Simulation summary

Calculations on GaInSc4N6 in Pm with r²SCAN (remark: doubtful: it includes the strain energy of another functional's geometry) yield a formation energy of -1.43 eV per atom.
Calculations on GaSc5Y2N8 in P4/mmm with PBE (remark: doubtful: it includes the strain energy of another functional's geometry) yield a formation energy of -1.54 eV per atom.